First-principles data

[SOGGA] YMn2PN [Cmcm], (100) surface, 7.1 Å film: DOS within ~0.2 eV of E_F = 0.814 states/eV per atom, DOS spin polarization near E_F = 15.47 %, maximum spin magnetic moment on a single atom = 3.045 Bohr magnetons
[r²SCAN+D3(BJ)-ATM] Mg5Zn4 [I4/mmm], (100)-oriented surface, film thickness 17.5 Å: DOS within ~0.2 eV of E_F = 0.366 states/eV per atom
[DFT-r2SCAN] Ge2Si2C [Imm2], (100)-oriented surface, film thickness 7.1 Å (remark: doubtful: the cells may differ in a second way, such as a distortion that only some of them made, so their differences needn't come from the stated change): DOS within ~0.2 eV of E_F = 0.220 states/eV per atom
[DFT-r2SCAN] LaCoSb2 [P4/nmm], (101) surface, 8.0 Å film: DOS within ~0.2 eV of E_F = 0.393 states/eV per atom, DOS spin polarization near E_F = -9.81 %, maximum spin magnetic moment on a single atom = 1.334 Bohr magnetons
[rev-vdW-DF2] MoTe2 [P21/m], sheet, 1 layer (remark: doubtful: the average over energy may be far from the value at the Fermi level itself, and can even change the other way): DOS within ~0.2 eV of E_F = 0.230 states/eV per atom
[vdW-DF] La6In2N, (111)-oriented slab, ~12 Å thick, indexed on the ordered crystal's axes, outermost In replaced by Tl: DOS within ~0.2 eV of E_F = 1.229 states/eV per atom
[HISS+SOC] LaSc2Al2 [P4/mbm]: DOS within ~0.2 eV of E_F = 0.570 states/eV per atom
[PBEsol+SOC] Mg2FeGa3 [P63/mmc], (10-10)-oriented surface, film thickness 4.5 Å: DOS within ~0.2 eV of E_F = 0.661 states/eV per atom, maximum spin magnetic moment on a single atom = 1.924 Bohr magnetons, largest magnitude of the atomic orbital moment μ_L = 0.081 Bohr magnetons
[BEEF-vdW] In4AsSb3 [C2/m]: DOS within ~0.2 eV of E_F = 0.604 states/eV per atom
[DFT-PBEsol] Ta4Mo3 [R3m], (11-20) surface, 6.8 Å film: DOS within ~0.2 eV of E_F = 1.038 states/eV per atom
[DFT-PBEsol] Cu3Sn [Pm-3m], (111) surface, 11.0 Å film (remark: doubtful): DOS within ~0.2 eV of E_F = 0.346 states/eV per atom
[DFT-PBEsol] Mg4NiAu2 [R-3m], (10-10)-oriented surface, film thickness 6.4 Å: DOS within ~0.2 eV of E_F = 0.444 states/eV per atom